Simulation summary

At the r²SCAN level, the recoil ejection of Ga(OH2) from the surface of bare amorphous InGaZnO4 plus 12.0 HCl/nm² (surface-normal impulse toward the vacuum on all of Ga(OH2), linked to the slab by 4 Ga–O bonds, its Ga located 6.90 Å below the uppermost atom, 1.16 nm² cell at 0 K) (remark: a learned potential made the glass) shows a mean Ga-O bond length between it and the substrate before the kick of 1.93 Å, a d_Ga–O (intragroup, before kick) of 1.95 Å, a mean d_O-H within the group before the kick of 0.99 Å, a summed Bader atomic charges of the moiety before the momentum kick of 2.02 e, an initial Bader charge of the Ga recoil atom of 1.98 e and an average QTAIM charge of the O atoms directly bonded to it before the impulse of -1.33 e.